Simulation summary

SrBiFeMnO₆ in R3, -4.5% [0001] uniaxial strain by PBE → lattice parameter along the a axis 5.618 Å, lattice constant c 12.90 Å, mass density 7.108 g/cm^3, average nearest-neighbour interatomic distance 2.043 Å, minimum first-shell coordination distance d_min of Mn 1.917 Å, longest Mn bond length in the first coordination shell 1.952 Å
CuAu-ordered Ga2SbAs in P-4m2, -0.8% biaxial strain in the (110) plane by PBE → lattice parameter along the a axis 4.238 Å, lattice constant c 5.943 Å, mass density 5.229 g/cm^3, average nearest-neighbour interatomic distance 2.562 Å, minimum first-shell coordination distance d_min of Sb 2.645 Å, longest Sb bond length in the first coordination shell 2.645 Å